When LiSrN (space group No. 131) is calculated with r²SCAN+rVV10, the ΔH_f is -0.64 eV per atom.
We ran r²SCAN+rVV10 on ZrSCl (space group No. 156) and found that its ΔH_f is -1.83 eV per atom.
We ran r2SCAN meta-GGA on antiperovskite Lu3InN and found that its ΔH_f is -1.14 eV per atom.
When LaIrI (space group No. 164) is calculated with DFT (PBE), the ΔH_f is -1.15 eV per atom.
We ran r2SCAN meta-GGA on Ta2Ni2H3 (space group No. 26) and found that its ΔH_f is -0.17 eV per atom.
We ran r2SCAN meta-GGA on Li5CuIn3 (space group No. 156) and found that its ΔH_f is -0.30 eV per atom.
When 2H-tungsten(IV) selenide is calculated with rev-vdW-DF2, the ΔH_f is -0.55 eV per atom. In experiments on it, the formation enthalpy is -0.6402 eV/atom (298 K).
When SrZrV2O8 (space group C2/m) is calculated with r²SCAN+rVV10, the ΔH_f is -3.08 eV per atom.
When SrSiF6 (strontium silicofluoride) (space group No. 166) is calculated with r2SCAN meta-GGA, the ΔH_f is -3.81 eV per atom.
We ran HSE06 hybrid DFT on Ba2B3S6Br (space group R32) and found that its ΔH_f is -1.25 eV per atom.
We ran r2SCAN meta-GGA on SrBiAs (space group P21/m) and found that its ΔH_f is -0.81 eV per atom.
We ran r²SCAN+rVV10 on TlCu3TiSe4 (space group P-43m) and found that its ΔH_f is -0.51 eV per atom.
When KHF2 (potassium acid fluoride) (space group No. 58) is calculated with HSE06 hybrid DFT, the ΔH_f is -2.36 eV per atom. Experimentally, KHF2 (α, I4/mcm) has a formation enthalpy of -221.72 kcal/mol (298 K).
When NiSiP2 (space group No. 122) is calculated with r2SCAN meta-GGA, the ΔH_f is -0.28 eV per atom.
When ThRu2Al (space group Fm-3m) is calculated with r2SCAN meta-GGA, the ΔH_f is -0.47 eV per atom.
When Ba2SrNbO5(OH) (space group P1) is calculated with r2SCAN meta-GGA, the ΔH_f is -2.86 eV per atom.
We ran r²SCAN+rVV10 on K2NiS2 (space group No. 72) and found that its ΔH_f is -1.00 eV per atom.
We ran DFT (PBEsol) on Li2TiWO6 (space group No. 146) and found that its ΔH_f is -2.53 eV per atom.
We ran DFT (PBEsol) on LiCa2Pd3 (space group No. 166) and found that its ΔH_f is -0.62 eV per atom.
When Cd3SiO5 (cadmium oxyorthosilicate) (space group No. 160) is calculated with HSE06 hybrid DFT, the ΔH_f is -1.64 eV per atom.
We ran r²SCAN+rVV10 on TlInPo (space group No. 164) and found that its ΔH_f is -0.18 eV per atom.
When Na2Cd3O4 (space group No. 8) is calculated with HSE06 hybrid DFT, the ΔH_f is -1.08 eV per atom.
We ran r2SCAN meta-GGA on RbNaSiO3 (space group No. 4) and found that its ΔH_f is -2.51 eV per atom.
We ran r2SCAN meta-GGA on KNaB2O4 (space group No. 148) and found that its ΔH_f is -2.43 eV per atom.
We ran r²SCAN+rVV10 on LiAlCl4 (space group I41/a) and found that its ΔH_f is -1.95 eV per atom.
We ran r²SCAN+rVV10 on PdBi2 (space group I4/mmm) and found that its ΔH_f is -0.17 eV per atom.
We ran r2SCAN meta-GGA on Nb6PbSb (space group Pm-3) and found that its ΔH_f is -0.17 eV per atom.
We ran r²SCAN+rVV10 on LiZnP (lithium zinc phosphide) (space group No. 186) and found that its ΔH_f is -0.61 eV per atom.
When BiTaOF6 (space group Pnma) is calculated with r2SCAN meta-GGA, the ΔH_f is -3.03 eV per atom.
We ran r2SCAN meta-GGA on MgZnTh2N4 (space group Pmma) and found that its ΔH_f is -1.23 eV per atom.
When ZrGeTe4 (space group No. 36) is calculated with r²SCAN+rVV10, the ΔH_f is -0.60 eV per atom.
When NbTe2 (niobium(IV) telluride) (space group No. 166) is calculated with r²SCAN+rVV10, the ΔH_f is -0.51 eV per atom.